First-principles data

Calculations on substitutional Zn on an Hf site near the amorphous HfO2/amorphous InGa3Zn2O8 interface (at a depth of 0.1 Å in amorphous InGa3Zn2O8 from interface 1, 6-fold coordinated by O) with TASK (remark: one site in one model; the glass itself may hold the carrier; includes a wider rearrangement of the stack; involves a charge at which the stack's own anions bond to each other; not converged with the cell's size; its depth differs with its charge; the same calculation in HSE06 missed its lab check) yield a (+1/-2) charge transition level above the a-InGa3Zn2O8 VBM of 0.82 eV. Calculations on C on O's site near the interface of amorphous Al2O3 on amorphous InGa3Zn2O8 (5.9 Å into the amorphous InGa3Zn2O8 from interface 1) with HSE (remark: one site in one model; one charge is only metastable; the glass itself may hold the carrier; includes a wider rearrangement of the stack; an unsure charge correction; this method missed its lab check) yield a (+6/+4) charge transition level above the a-InGa3Zn2O8 VBM of 3.79 eV.